When TaTi2S2Se4 (space group #156) is calculated with r2SCAN+D3(BJ), the volume is 21.7 Å³ per atom.
We ran r2SCAN on MgCdY6Zn4 (space group P4/mmm) and found that its volume is 24.0 Å³ per atom.
We ran LDA on MoCuAl2 intermetallic (space group #123) and found that its calculated energy band gap is 0.00 eV.
We ran r2SCAN on Hf2Pt3Cu3 intermetallic (space group #47) (under 4.5 GPa) and found that its a is 3.936 Å, its unit-cell parameter b is 3.981 Å, its c lattice constant is 7.604 Å, its density ρ is 15.79 g/cm^3, its avg. NN distance rNN is 2.730 Å and its minimum first-shell coordination distance d_min of Pt is 2.730 Å.
We ran vdW-DF-cx on TaMoCo intermetallic (space group #107) (remark: doubtful: it includes the strain energy of another functional's geometry) and found that its formation energy is 0.10 eV atom⁻¹.
We ran HSE06@PBE on GeSi13 (space group Cm) (+1.6% uniaxial strain along [010]) and found that its calculated energy band gap is 0.97 eV.
We ran LDA on V3Mn2ReCo3Pt3 (space group #2) and found that its net spin moment is 0.25 Bohr magnetons per atom.
When the platinum zinc antimonide Pt6ZnSb (space group #123) ((001) in-plane biaxial strain of +2.4%) is calculated with r2SCAN (remark: doubtful), the E(ε) − E(0) is 12.37 meV/atom.
We ran PET-OMat-S (machine-learned potential) on WAu5 intermetallic (space group #65) and found that its formation energy is 0.34 eV atom⁻¹.
When Cd8S6TeSe (space group Pm) (on the lattice of Hg8S6TeSe) is calculated with PBEsol, the directionally averaged hole effective mass (harmonic mean) is 0.279 m_0 and the median energy of optical transitions is 4.787 eV.
When Cr3Al4 (space group I4/mmm) (-0.8% biaxial strain in the (001) plane) is calculated with LDA, the electronic density of states near the Fermi level (within about 0.2 eV) is 0.548 states/eV per atom, the degree of spin polarisation around EF is -8.45 % and the maximum site-projected spin moment is 1.582 Bohr magnetons.
When Sn2Hg2S3Te (space group #160) is calculated with r2SCAN, the formation energy is -0.15 eV atom⁻¹.
When the cobalt vanadium oxide CoVO4 (space group #65) ((100) in-plane biaxial strain of +2%) is calculated with MS2, the electronic density of states near the Fermi level (within about 0.2 eV) is 0.261 states/eV per atom.
We ran HSE06 on the lead cadmium beryllium telluride Pb2CdBeTe4 (space group #156) and found that its calculated direct gap Eg,dir is 1.371 eV and its directionally averaged hole effective mass (harmonic mean) is 0.528 m_0.
We ran SevenNet-0 (machine-learned potential) on K2CP2 (space group #139) and found that its volume is 42.6 Å³ per atom.
We ran PBEsol on EuHg intermetallic (space group #221) and found that its net spin moment is 3.50 Bohr magnetons per atom.
We ran PET-OMAD-S (machine-learned potential) on lithium aluminum disulfide (space group #122) and found that its C44 is 32.55 GPa, its Poisson's ratio (Voigt–Reuss–Hill average) is 0.298, its isotropic aggregate VP is 5.977 km s⁻¹, its aggregate shear-wave velocity VS is 3.208 km s⁻¹ and its Debye characteristic temperature from elastic data is 396.0 K.
We ran PET-OMAD-S (machine-learned potential) on Mg2Sc2Pd3Pt9 intermetallic (space group #139) and found that its volume is 15.1 Å³ per atom.
When Co3Pt2 intermetallic (space group #164) ((0001) in-plane biaxial strain of +1.5%) is calculated with MACE-MPA-0 (machine-learned potential), the volume is 13.4 Å³ per atom.
We ran HSE06+D3 on C4H5F3O3 (space group #2) (under 4.5 GPa) and found that its calculated energy band gap is 6.71 eV.
We ran SCAN+rVV10 on Cr2Ru3Rh3Zn4 intermetallic (space group #47) and found that its calculated energy band gap is 0.00 eV.
We ran r2SCAN on K2TlPO4 (space group #44) ((001) in-plane biaxial strain of -1.5%) (remark: doubtful) and found that its directionally averaged hole effective mass (harmonic mean) is 1.270 m_0.
We ran optPBE-vdW on the gold ruthenium bromide Au2RuBr6 (space group #148) and found that its volume is 27.1 Å³ per atom.
We ran OFR2 on the rhenium iron silicide ReFe2Si (space group #225) and found that its electronic density of states near the Fermi level (within about 0.2 eV) is 0.663 states/eV per atom, its average electron speed at the Fermi level is 3.044 10⁵ m/s, its degree of spin polarisation around EF is 74.15 % and its maximum site-projected spin moment is 1.250 Bohr magnetons.